## α-cristobalite SiO2(101) surface with 4.9 single silanol groups per nm², C atom (in C8H19MoN2O; bonded to 3 H and C; one of 6 alike) of the adsorbed product of the step O-Mo(NtBu)2(NMe2)* + H2O → O-Mo(NtBu)2(OH)* + HNMe2 (earlier: Mo(NtBu)2(NMe2)2 binds at O-H and loses NMe2 as HNMe2), coverage 0.61 × 10¹⁴ cm⁻²
r2SCAN+rVV10 results
remark: the product may have lower forms
bond length d(C-H): 1.09 Å
carbon–carbon bond length: 1.53 Å
Δz above the uppermost heavy atom of the adsorbate-free surface: 1.6 Å

## Ru(0001)-p(2×2)-O (θ = 1/4, hcp sites), C atom (bonded to H, C and N, and to Ru of the surface; one of 2 alike) of intact adsorbed 1,3-dimethylimidazol-2-ylidene, coverage 0.99 × 10¹⁴ cm⁻²
r2SCAN+rVV10 results
remark: a bond of the surface opens
bond length d(C-H): 1.08 Å
carbon–carbon bond length: 1.44 Å
bond length d(C-N): 1.46 Å
adsorbate–surface C–Ru bond length: 2.16 Å
Δz above the uppermost heavy atom of the adsorbate-free surface: 0.9 Å